Calculated properties

Crystal, Space group, Theory, Result
RbNaTlGaF6, #216, r²SCAN, V/N 14.8 A^3/atom
K7SrAl8O15N, P-1, r²SCAN, STH binding energy 0.97 eV; position of the hole polaron level relative to the valence band edge 2.07 eV
La7IrO12, #148, HSE06, V/N 16.6 A^3/atom
Li3GaN2, #206, r²SCAN, mean specific surface energy of the Wulff polyhedron 0.95 J m⁻²; flatness of the Wulff polyhedron 1; elongation of the equilibrium crystal shape 1; formation energy of a 5-nanometer particle -0.580 eV/atom